Within r²SCAN+rVV10, orthorhombic Rb2CuTaS4 (Fddd) is found to have a shear modulus μ of 11 GPa and a Young's modulus of elasticity of 28 GPa.